manganese tin germanide (Mn₃SnGe₂) (No. 191), Pb atom occupying a Sn lattice site, 1 out of 6; r²SCAN; a-axis length: 5.295 Å; length of lattice vector c: 4.013 Å; mean dopant-site bond length (CN = 6): 2.672 Å; relative change in volume per atom: 0.527 %
BaCa₃Al₈ intermetallic (No. 156), Ti atom occupying a Ca lattice site (next to 12 Al, 3 Ba and 1 Ca), 1 out of 9; GGA-PBEsol; a-axis length: 5.678 Å; length of lattice vector c: 9.218 Å; mean dopant-site bond length (CN = 16): 3.318 Å; relative change in volume per atom: -2.166 %
Sc₄ZrRh intermetallic (No. 12); r²SCAN; a-axis length: 11.02 Å; lattice parameter b: 3.352 Å; length of lattice vector c: 7.561 Å; mass per unit volume: 4.761 g/cm3; mean nearest-neighbor separation: 2.823 Å; cell angle beta (conventional cell): 110.9 degrees
Ga₇InSe₆S₂ (No. 156), Pb atom occupying an In lattice site, 1 out of 4; r2SCAN+D3(BJ); a-axis length: 3.748 Å; length of lattice vector c: 32.23 Å; mean dopant-site bond length (CN = 4): 2.754 Å; relative change in volume per atom: 0.603 %
LaCoPoO6 (P312); GGA-PBEsol; a-axis length: 5.209 Å; length of lattice vector c: 5.171 Å; mass per unit volume: 6.871 g/cm3; mean nearest-neighbor separation: 1.964 Å; minimum distance between any two atoms: 1.879 Å
La₉AlSn₂ intermetallic (No. 123), Pb atom occupying a Sn lattice site, 1 out of 4; r²SCAN; a-axis length: 5.033 Å; length of lattice vector c: 15.12 Å; mean dopant-site bond length (CN = 12): 3.591 Å; relative change in volume per atom: 0.355 %
HfSnS2Te2 (P3m1), Cl substituting for Te (site 4 of 4), 1 in 12; r2SCAN+D3(BJ); a-axis length: 3.810 Å; length of lattice vector c: 25.51 Å; mean dopant-site bond length (CN = 3): 2.669 Å; relative change in volume per atom: -0.715 %
A15 Ta3Au (Pm-3n), Co substituting for Ta, 1 in 24; r²SCAN; a-axis length: 5.187 Å; mean dopant-site bond length (CN = 14): 2.981 Å; relative change in volume per atom: -1.334 %